Crystal	Symmetry	Case	Functional	Remark	Result
Co₃Ni₂Al₅	P4/mmm, tetragonal	(110) facet, 8.0 Å thick	HSE06 hybrid DFT	-	work function 4.8 eV
HfVO₄	P2/c, monoclinic	(010) facet, 5.1 Å thick	r²SCAN+D3(BJ)-ATM	-	largest spin moment on one atom 0.781 μB
TiRu₅Si₄	P4/mmm, tetragonal	-	MACE-MPA-0 (machine-learned potential)	-	elastic constant C44 92.35 GPa; Poisson's ratio (Hill average) 0.319; longitudinal speed of sound in a polycrystal 7.168 km/s; transverse speed of sound in a polycrystal 3.696 km/s; elastic Debye temperature 525.2 K
NbWMo₁₄	P4/mmm, tetragonal	neutral interstitial H atom, supercell of 32 atoms	MS1	-	density of states within about 0.4 eV of the Fermi level 0.562 states/eV per atom
Y6Ga2Al	P-62m	(10-10) surface, 13.5 Å film	r2SCAN meta-GGA	-	work function 2.8 eV
Nb₃Pd₂	I4/mmm, tetragonal	(101) facet, 11.0 Å thick	r²SCAN+SOC	-	density of states within about 0.2 eV of the Fermi level 0.920 states/eV per atom
SnZnSe₂	P6₃mc, hexagonal	freestanding sheet, 3 ML	r²SCAN+D3(BJ)	doubtful: the gap is so narrow that the bands may be crossed or inverted	calculated smallest direct gap 0.362 eV
Sc₂Fe₂CSn₂	C2/m, monoclinic	-	r2SCAN meta-GGA	-	net moment 0.8 μB per atom
YNbO₄	I4₁/amd, tetragonal	-	HSE06+BSE	-	binding energy of the lowest direct exciton 0.795 eV; energy of the lowest bright exciton 5.176 eV; refractive index at 589 nm with excitons 2.045
Y₂GaSi₂	-	(100)-oriented film, ~8 Å thick, indexed on the ordered crystal's axes	r2SCAN meta-GGA	-	density of states within about 0.2 eV of the Fermi level 0.480 states/eV per atom
Zr₆PdIn	I4/mmm, tetragonal	(100) facet, 8.8 Å thick	DFT (PBEsol)	-	surface energy 1.7 J/m²
SrSnF₆	R3̄m, rhombohedral	-	PET-MAD-S 1.6 (machine-learned potential)	-	volume 14 Å³ per atom